revPBE+D3(BJ) run on hexagonal CSi in P-6m2 (remark: doubtful: it includes the strain energy of another functional's geometry) finished: ΔE (vs. R3m phase) = 1233 meV/atom
PBE run on rock-salt InSe in Fm-3m (remark: doubtful: it includes the strain energy of another functional's geometry) finished: ΔE (vs. R3m phase) = 80.36 meV/atom
r2SCAN run on orthorhombic O3SrTi in Amm2 (remark: doubtful: it includes the strain energy of another functional's geometry) finished: ΔE (vs. R3m phase) = 0.50 meV/atom
PET-OMat-S (machine-learned potential) run on 4H-SZn, P63mc symmetry prior to optimization finished: ΔE (vs. R3m phase) = -0.01 meV/atom
PET-MAD-S 1.6 (machine-learned potential) run on GeTe in F-43m finished: ΔE (vs. R3m phase) = 267.9 meV/atom
PBEsol run on wurtzite GeC in P63mc, started as wurtzite finished: ΔE (vs. R3m phase) = 3.15 meV/atom